Computed values

bare 4H-SiC(11-20), C atom (in CH3; bonded to 3 H, and to Si of the surface) of reacted SiMe3(NMe2) (split into C4H12NSi (on C and Si) and CH3 (on Si)), coverage 0.93 per nm²
functional: PBEsol ΔSCF on r2SCAN+rVV10 geometries
remark: not checked against measurements; other products may be lower
C 1s binding energy shift vs. C bound to 3 H and Si in gas-phase DMATMS: -0.88 eV

α-cristobalite SiO2(101) surface with 4.9 single silanol groups per nm², band of the bend of CH bonded to two C and Ru (mixed with the C-C stretch of CH bonded to two C and Ru; the highest in wavenumber of 5 such; 2 modes per cell) at the reacting site before the step O-Ru(C5H5)* + HCOOH → O-Ru(O2CH)* + CpH (earlier: RuCp2 binds at O-H and loses Cp as CpH), A_cell = 1.6 nm²
functional: rev-vdW-DF2
remark: such values missed their lab check in r2SCAN+rVV10
intensity-weighted ⟨ν̃_harm⟩: 1378 cm⁻¹

gaseous RuCl2(OH), name: dichloro(hydroxo)ruthenium
functional: binary-encounter-Bethe (BEB) theory on G0W0 levels//ωB97X-D3(BJ)
remark: not checked against measurements; a ground state's spin is unsure
peak electron-impact total ionization cross section (TICS): 14.3 Å²
electron impact energy at maximum σ_ion: 76 eV

tetragonal P4mm BaTiO3(001) slab between two VN(001) contacts held at the same potential, 16-cation-plane film ending in TiO2 below and BaO above, B1 VN in-plane strained to match the film, abrupt monodomain model
functional: LDA on r2SCAN+rVV10 geometries
remark: not checked against measurements; carriers spilled into the film in r2SCAN+rVV10, so barriers and fields reflect a pinned band edge, not the interface
ΔΦBn (mean of top and bottom interfaces, up minus down polarization): 0.14 eV